Calculations on YH2(111) on a Ta3S2(010) substrate with r2SCAN+rVV10 yield a work of separation of 0.968 J/m2, a shortest interatomic distance across the interface of 2.56 Å and a ΔΦ (YH2 relative to Ta3S2) of -1.99 eV.
Calculations on Cu2MgSiS4(010) on a Ba2Bi2O5(100) substrate with r2SCAN+rVV10 yield a work of separation of 0.629 J/m2, a shortest interatomic distance across the interface of 1.63 Å and a dipole potential step across the interface of 2.51 eV.
Calculations on bcc W(100) on a Nb3Se4(10-10) substrate with r2SCAN+rVV10 yield a work of separation of 2.66 J/m2, a shortest interatomic distance across the interface of 2.45 Å and a ΔΦ (W relative to Nb3Se4) of 0.726 eV.
Calculations on F-43m BeS(111)B on P63/mmc MoSe2(0001) with r2SCAN+rVV10 yield a work of separation of 0.549 J/m2, a shortest interatomic distance across the interface of 2.26 Å and a dipole potential step across the interface of 1.10 eV.